Computed values

Crystal & Symmetry & Functional & Modulus of rigidity [GPa] & Young's modulus E [GPa] & Poisson ratio & Density [g cm⁻³] & K [GPa] & Universal elastic anisotropy (A$_U$) \\
\hline
VNi$_9$Sb$_2$ & P4/mmm, no. 123 & r2SCAN & 81.7 & 215 & 0.32 & 9.46 & 197 & 0.19 \\